Computed values

Formula  Symmetry  Theory  Remark  Heat of formation [eV/atom]
ordered Hf0.5Zr0.5O2  Cmmm  LDA  doubtful: it includes the strain energy of another functional's geometry  -3.80
PtFe2  P-3m1  AM05  -  0.03
Ti3TaC4  Pm-3m  PBEsol  -  -0.96
K2CoO2  P21/c  PBE+U  -  -1.45